an O vacancy with added H near the interface of amorphous Al2O3 on bixbyite In2O3(001), 1.9 Å into the amorphous Al2O3 from interface 1 by DFT (r2SCAN) (remark: one site in one model; shallow levels aren't counted; the passivant doesn't stay bonded at the defect; includes a wider rearrangement of the stack; its depth differs with its charge) => stable charge across the gap of bixbyite In2O3 3 e